| compound | space group | system | theory | remark | result |
|---|---|---|---|---|---|
| Ag₂MgSiS₄ | I-4 | substitutional Li impurity at the Mg site | r2SCAN with HSE06 band edges | - | unpaired electrons (charge 0) 1; unpaired electrons (charge -1) 0.00 |
| (-111)-oriented C₁₂H₁₂BN₈Tl surface | P-1 | N (out of C₂N₂H) termination above H (out of C₂H), CH (out of CH₂), C, H, H (out of CH₂), 2 H, 2 C (out of C₂H), C₂NH (out of C₂N₂H) and N, from the bulk band edges | DFT-HSE06 | - | electron affinity 1.72 eV |
| h-yttrium indium oxide | - | vacant O site, site 6c at 0.31 0 0.1 | r2SCAN with HSE06 band edges | further charges may be stable | transition level above valence band (+2/+1) 2.78 eV; transition level below conduction band (+2/+1) 0.78 eV; transition level above valence band (+1/0) 2.86 eV; transition level below conduction band (+1/0) 0.71 eV |
| alpha-alumina | - | pair made of a substitutional La impurity at the Al site and a substitutional Hf impurity at the Al site | PBE0 | - | transition level above valence band (+2/+1) 0.83 eV; transition level above valence band (+1/0) 7.02 eV; transition level above valence band (0/-1) 7.76 eV |
| B₆P (boron subphosphide) | R-3m | H in an interstitial position, in the growth that favours it most | r2SCAN with HSE06 band edges | - | formation energy with Fermi level in mid gap 2.01 eV |
| (0001)-oriented Mn₄B₂S₆O₂₅ surface | P-3 | Mn termination above 3 O, from the bulk band edges | r2SCAN+U | - | electron affinity 0.65 eV |
| (110)-oriented stannite Cu₂HgSiTe₄ surface | - | Te termination above 2 Cu, from the bulk band edges | r2SCAN+rVV10 | - | electron affinity 4.90 eV |
| CaFe2O4-type strontium indate | - | In-on-Sr antisite | DD-RSH-CAM | further charges may be stable | emission width at 300 K (hole capture at charge 0) 0.62 eV |
| Y4CN | Imma | (011) surface, ending in 3 Y over Y | DFT-r2SCAN | - | work function 3.87 eV |
| (001)-oriented Y₃VO₇ surface | C222₁ | Y termination above 3 O, from the bulk band edges | DFT-HSE06 | - | ionization potential 4.83 eV |
| (110)-oriented Ba₂TaMoO₆ surface | Fm-3m | 2 O termination above Ba₂TaMoO₂ | r2SCAN+U | - | outer atoms move out from slab middle (O) -0.14 Å |
| Hf2SbTe2 | R-3m | - | r2SCAN+rVV10 | - | nearest neighbours (Hf–Sb) 2.88 Å; nearest neighbours (Hf–Te) 2.88 Å |